First-principles data

amorphous SiO2 with 4.1 OH/nm², band of the Si-O stretch of OH bonded to Si (mixed with the Si-O stretch of O bonded to Hf and Si; the higher in wavenumber of 2 such; one mode per cell) at the reacting site after the step O-H* + O-HfCl3* → (O)2HfCl2* + HCl (earlier: HfCl4 binds at O-H and loses Cl as HCl), A_cell = 1.5 nm² | r2SCAN+rVV10 (remark: not checked against measurements; one small patch, and a learned potential made the glass; the product may have lower forms) | per-cell infrared absorption intensity for light polarized normal to the surface: 35 km/mol